DFT results

Calculations on SiHMe2(NHiPr), 150 °C with B3LYP-D3(BJ) yield a surface reaction energy on oxide of -0.74 eV.
With B3LYP-D3(BJ), we obtain for titanium tetrakis(dimethylamide) at a temperature of 150 °C a surface reaction energy on oxide of -1.09 eV.